DFT results

[r2SCAN+rVV10//rev-vdW-DF2] CH3CH2CH3 on Si-terminated h-MoSi2(10-11) (remark: the same calculation in rev-vdW-DF2 missed its lab check): Ead (negative = bound) = -0.33 eV, formation energy with CH4(g) and H2(g) as reference states = 1.18 eV
[binary-encounter-Bethe (BEB) theory on Hartree-Fock orbitals with an ωB97M-V threshold] gaseous HfCl3(OSiMe3), name: trichloro(trimethylsiloxo)hafnium (remark: not checked against measurements; Hartree-Fock's electronic state may differ from DFT's): total cross section for ionization by electron impact at 100 eV = 24.2 Å², total cross section for ionization by electron impact at 200 eV = 19.1 Å², total cross section for ionization by electron impact at 500 eV = 11.2 Å², total cross section for ionization by electron impact at 1000 eV = 6.77 Å²
[RPBE on rescaled r2SCAN geometries] molybdenum phosphide (MoP) (P-6m2), freestanding 0.84 nm (10-10) film, 6 atomic planes, asymmetric terminations, P-terminated upper surface with an ordered array of 9.7 Cl adatoms per nm², 300 K, current parallel to [0001] (remark: not checked against measurements; the adsorbed atoms are so close that they probably repel and overlap): conductance per unit width in the ballistic limit = 7.76 G₀/nm, ballistic conductance per unit cross-sectional area = 0.711 ×10¹⁵ S/m², specific ballistic conductance (G/A) divided by its bulk value = 0.965, σ/σ_bulk (same constant τ) = 0.520, ballistic conductance relative to the clean film along the same crystal direction = 0.940
[transition-state theory on r2SCAN+rVV10] amorphous SrTiO3 network, reaction Ti-O + H2O → Ti-OH + H-O of one molecule with one Ti-O bond, at one 1.96 Å bond selected for low product energy, attacked Ti coordinated by 5 O, leaving O by 2 Ti and 1 Sr, its other bonds at 103° and 121° to the breaking bond (remark: not checked against measurements; a learned potential made the glass; other bonds change too; the search is unsure in glasses with a metal; the attacked bond doesn't fully break; no tunnelling or back reaction): log10 of the rate constant in s⁻¹ from the pre-reaction complex at 400 °C = 10.4, log₁₀ of the pseudo-first-order rate constant per bond in s⁻¹, in equilibrium with gas at 1 bar and 400 °C = 1.6, log10 of the rate constant in s⁻¹ from the pre-reaction complex at 900 °C = 11.6, log₁₀ of the pseudo-first-order rate constant per bond in s⁻¹, in equilibrium with gas at 1 bar and 900 °C = 3.1
[PBEsol ΔSCF on r2SCAN+rVV10 geometries] gaseous trihydrido(trimethylamine)aluminium (AlH3(NMe3)), C atom (bonded to 3 H and N; one of 3 alike), isolated, in vacuum (remark: its lab check passed, but lacked some of these elements): binding energy Eb of the carbon 1s level with respect to the vacuum level on a scale anchored to one measured peak = 292.10 eV, ΔEB(C 1s) relative to C bound to 4 H in CH4(g) = 1.26 eV
[B3LYP-D4/C-PCM] the third transition state in the aqueous cleavage of the Ge-O bond of GeF3-OSiH3 (a cluster model of SiGe's oxide) by HF2⁻, 3 further explicit waters, etchant at 1 mol/L, associative path; at this point: H transfer: d(Ge–O) for the bond to the leaving group = 1.940 Å, magnitude of the imaginary wavenumber = 396 cm^-1
[binary-encounter-Bethe (BEB) theory on Hartree-Fock orbitals with an ωB97M-V threshold] gaseous Sb(CF3)3, name: tris(trifluoromethyl)antimony (remark: not checked against measurements): k_ion (Maxwellian electrons, kBT = 2 eV) = 9.6e-17 m³/s, k_ion (Maxwellian electrons, kBT = 3 eV) = 9.5e-16 m³/s, k_ion (Maxwellian electrons, kBT = 5 eV) = 8.2e-15 m³/s, k_ion (Maxwellian electrons, kBT = 10 eV) = 6e-14 m³/s
[RPBE//rev-vdW-DF2] reaction IrCp(CO)2(g) + 2 Al(C2H5)3(g) → IrAl(s) + AlCp(g) + 3 C2H4(g) + 3 C2H6(g) + 2 CO(g) (remark: this method missed its lab check, putting depositions too far uphill): electronic energy of reaction = -0.05 eV, Gibbs free energy of reaction at 200 °C and 1 bar partial pressure of each gas = -3.96 eV, Gibbs free energy of reaction at 300 °C and 1 bar partial pressure of each gas = -4.72 eV, Gibbs free energy of reaction at 400 °C and 1 bar partial pressure of each gas = -5.45 eV
[optB88-vdW//rev-vdW-DF2] *MoOF4 + *B → *MoOF3 + *BF on Mo(110) (remark: the same calculation in rev-vdW-DF2 missed its lab check): activation energy Ea (reference: reactants adsorbed separately) = 0.66 eV
[DFT-r2SCAN] nickel monoaluminide (NiAl) (Pm-3m), freestanding 0.61 nm (110) film, 3 monolayers, 300 K, transport along [1-10] (remark: not checked against measurements): width-normalised ballistic conductance for a chemical potential shift of -0.2 eV = 7.02 G₀/nm, width-normalised ballistic conductance for a chemical potential shift of -0.1 eV = 6.90 G₀/nm, width-normalised ballistic conductance for a chemical potential shift of +0.1 eV = 7.41 G₀/nm, width-normalised ballistic conductance for a chemical potential shift of +0.2 eV = 7.60 G₀/nm
[DFT-r2SCAN] periclase (magnesium oxide), Ti_Mg (remark: the spin is unsure): number of unpaired electrons in the +2 charge state = 0.0, number of unpaired electrons in the +1 charge state = 1, number of unpaired electrons in the 0 charge state = 2, local magnetic moment on the Ti atom in charge state +1, within its PAW sphere = 0.89 Bohr magnetons, local magnetic moment on the Ti atom in charge state 0, within its PAW sphere = 1.66 Bohr magnetons
[r2SCAN+rVV10] amorphous SiO2 film surface with an areal OH density of 4.1/nm², reaction O-H* + Mo(PhEt)2 → O-Mo(PhEt)(PhEt·H)* (Mo(PhEt)2 = bis(ethylbenzene)molybdenum) at a full inhibitor layer of acetic acid (bound by AcOH + OH* → C2H3O2* + H2O; 3.4 per nm²), less one molecule per cell,, 1.45 nm² of surface per supercell (remark: not checked against measurements; a structure isn't fully relaxed; an unconfirmed saddle; one patch of a glass that a learned potential made; the slab has a lower form): ETS − EIS, with the adsorbed state as initial state (IS) = 2.07 eV
[LAK + defect scattering theory] ruthenium monosilicide (RuSi) (Pm-3m), Ru_Si (remark: not checked against measurements): Δρ0/c in the dilute limit = 25.7 μΩ cm per at.%
[transition-state theory on r2SCAN+rVV10] unsupported single-layer h-BN containing one B monovacancy (V_B) with a single He atom on it (remark: not checked against measurements; rough, by a factor of ten or more; no tunnelling): per-pore rate of crossing the membrane barrier as log₁₀(r/s⁻¹), from the free gas at 25 °C and 1 bar = -24.8, common logarithm of the kinetic prefactor in s⁻¹ for transmission through one opening from gas at 1 bar and 25 °C = 6.0, per-pore rate of crossing the membrane barrier as log₁₀(r/s⁻¹), from the free gas at 400 °C and 1 bar = -7.2, common logarithm of the kinetic prefactor in s⁻¹ for transmission through one opening from gas at 1 bar and 400 °C = 6.4
[a collision-limit estimate on r2SCAN-D4//PBE0-D3(BJ)] gas-phase reaction SiCpH3 → SiH3 + Cp (remark: not checked against measurements): upper bound on log10(k∞/s⁻¹) at 200 °C = -10.9, upper bound on log10(k∞/s⁻¹) at 300 °C = -5.8, upper bound on log10(k∞/s⁻¹) at 400 °C = -2.1
[r2SCAN+rVV10] (0001)-oriented wurtzite GaN between shorted (110)-oriented tantalum electrodes, 8 cation planes thick, bcc Ta strained to fit the film, single domain (remark: the same calculation in HSE06 missed its lab check; an interface reacted; carriers spilled into the film in r2SCAN+rVV10, so barriers and fields reflect a pinned band edge, not the interface; in GaN, electron barriers came out too high and hole barriers too low): φBn at the interface where P points from the electrode into the film = -0.43 eV, electron injection barrier at the electrode to which the polarization points = 1.01 eV, Φp (P pointing away from the interface) = 2.72 eV, Schottky barrier for holes ΦBp (P toward the contact) = 1.27 eV
[r2SCAN+rVV10] t-ZrO2:Al (P42/nmc) with 6.25% Al on the cation sublattice and 1.56% charge-compensating V_O on the O sublattice, lattice-matched to the polar phase's (111) plane under +1% biaxial strain, own minimum-energy orientation, cation disorder from a single Zr30Al2O63 SQS (remark: this method missed its lab check): mean static dielectric constant at fixed strain = 54.6, static permittivity normal to the film at fixed strain, with its fourfold axis at about 55° to the film's normal = 38.0, smallest principal component of the clamped static dielectric tensor = 19.3, middle principal static relative permittivity at fixed strain = 50.3, largest principal static dielectric constant at fixed strain = 94.0
[PBE0-D3(BJ)] gas-phase reaction Sc(NEtMe)3 + H2O → Sc(NEtMe)2(OH) + HNEtMe (remark: not checked against measurements): reaction enthalpy ΔHr at T = 298 K = -66.0 kJ/mol, ΔrS(298 K, 1 bar) = 49 J/(mol K)
[ωB97M-V//ωB97X-D3(BJ)] gas-phase reaction Si(OCH3)3(CH2CH2CH3) + SiH3NHSiH3 → Si(OCH3)2(N(SiH3)2)(CH2CH2CH3) + CH3OH, second reactant: a molecular model of an imide bridge; surface modeled: silicon nitride: Eckart tunneling coefficient of the highest-lying transition state at 100 °C = 1.5, Eckart tunneling coefficient of the highest-lying transition state at 200 °C = 1.3, Eckart tunneling coefficient of the highest-lying transition state at 300 °C = 1.2, Eckart tunneling coefficient of the highest-lying transition state at 400 °C = 1.1
[TASK on r2SCAN geometries] R3m-phase InGaZnO4 doped on the Ga site at Tl/(Tl + Ga) = 11.1 at.% (1.4×10²¹ Tl atoms/cm³), crystalline, separate Ga and Zn layers, periodic dopants (q = 0), undoped r2SCAN cell, w/o SOC (remark: not checked against measurements): doping-induced valence band edge shift (aligned at the host cores) = 0.031 eV, unfolded spectral weight of the valence band maximum = 96 %, projection of the VBM state onto Tl = 0.1 %, CBM shift upon doping, with host-core alignment = -0.289 eV, unfolded weight at the conduction band edge Ec = 92 %, Tl character of the CBM = 14 %
[ωB97M-V//ωB97X-D3(BJ)] reaction POBr(g) + e⁻ → PO⁻(g) + Br(g) (remark: not checked against measurements): reaction threshold energy from thermochemistry at 0 K = 2.01 eV
[RPBE] Al at the coincidence interface of Ir(111) with Ti-terminated TiN(111), one solute atom per 1.02 nm², matched at 16:13 surface cells, rotated by 13.9°, TiN strained by 0.8% and 0.8% (remark: not checked against measurements; an idealized interface, with no sites tried inside the TiN): E_seg at the most favorable segregation site, relative to a substitutional site in bulk Ir (negative if bound) = -0.05 eV
[DFT-r2SCAN] amorphous InGaZnO4 with a low mass density of 5.24 g cm⁻³, In atom (bonded to 5 O; 2.75 Å from the defect) at interstitial H (charge +1; as a hydroxyl; nearest metals In at 2.6 Å, Zn at 2.6 Å, Ga at 2.7 Å, In at 2.8 Å and Zn at 2.8 Å) (remark: such values missed their lab check, which had only other elements; a learned potential made the glass): ¹¹⁵In nuclear quadrupole coupling constant (C_Q) = -204 MHz, electric field gradient asymmetry parameter = 0.82
[LAK on r2SCAN geometries] amorphous In-Ga-Zn oxide (In:Ga:Zn = 2:2:1), Ga atom (bonded to 5 O at 1.88 to 2.02 Å), defect-free, quenched sample 5 (remark: such values missed their lab check; a learned potential made the glass): ⁷¹Ga quadrupole coupling constant (C_Q) = -10.8 MHz
[r2SCAN+rVV10] monoclinic (P21/c) ZrO2 with Ti on 12.5% of the cation sites, clamped to the polar phase's (001) plane at 0% biaxial strain, in its own lowest orientation, one quasi-random Zr28Ti4O64 cell: density (ρ) = 5.729 g/cm^3, effective frequency of the polar phonons = 332 cm^-1
[HSE06 on r2SCAN geometries] 4H-SiC (P63mc) with Sb on 1.56% of the C sites (7.6×10²⁰ cm⁻³), periodic array of neutral dopants, site beside 4 Si (hexagonal), at the undoped r2SCAN lattice, site symmetry 3m, no spin-orbit coupling (remark: this method missed its lab check; another form is close in energy, and other methods may prefer it): optical effective mass for the same electron doping modeled by a rigid Fermi-level shift in the undoped host = 0.412 m_0, bare plasma energy for the same number of electrons in the rigid bands of the undoped host = 1.59 eV
[transition-state theory on optB88-vdW//r2SCAN+rVV10] clean Ru(0001) surface, reaction [C4H9S]* + Ru(EtCp)(NC4H4) → EtCp* + [C4H9S]Ru(NC4H4) (Ru(EtCp)(NC4H4) = (ethylcyclopentadienyl)(pyrrolyl)ruthenium) at a full inhibitor layer of butanethiol (bound by BuSH → C4H9S* + ½ H2; 5.7 per nm²), 1.57 nm² supercell, gas pressure 10 Pa (remark: not checked against measurements; a structure isn't fully relaxed; an inhibitor lifts off the surface, over an unknown barrier; from a constrained structure, not a true saddle; its electronic state is in doubt; the final products' energy is unknown; with estimated vibrations): log10 of net reaction events per site per second at 150 °C, disregarding competing reactions = -65.2, log10 of net reaction events per site per second at 250 °C, disregarding competing reactions = -53.0, log10 of net reaction events per site per second at 350 °C, disregarding competing reactions = -44.7
[DFT-r2SCAN] interstitial Cl in amorphous In-Zn oxide (In:Zn = 2:1), mean over sites, Fermi level at the conduction band minimum, against ½Cl2 (remark: a learned potential made the glass; not checked against measurements): formation energy in charge state -1 = -0.59 eV
[scalar-relativistic r2SCAN] pair of neutral Hg atoms in vacuum, lowest electronic state found, head-on collision, vs. center-of-mass energy (remark: not checked against measurements): r_min at 1000 eV = 0.804 Å, r_min at 3000 eV = 0.603 Å
[DFT (LDA)] Al/Y co-doped Hf0.5Zr0.5O2 (3.12/3.12 cat.%, antipolar o-phase, Pbca) with 1.56% of its O sites vacant for charge balance, fully relaxed, single Hf15Zr15AlYO63 SQS (remark: not checked against measurements): calculated Eg (counting any defect levels) = 3.77 eV
[DFT-PBEsol] Pbca-ZrO2 (antipolar orthorhombic polymorph), epitaxial constraint: polar phase (111), biaxial strain -1%, orientation chosen by lowest energy for this phase (remark: not checked against measurements): film energy relative to the polar orthorhombic phase (Pca2_1) film = -14.0 meV per formula unit
[r2SCAN with HSE06 band edges] silicon carbodiimide nitride (Si2CN4) (Aea2), Ga_Si, using elemental reference phases for the atomic chemical potentials (remark: not checked against measurements): ΔHf (EF = E_VBM + Eg/2) = 1.98 eV, thermodynamically stable charge state at EF = E_VBM + Eg/2 = -1 e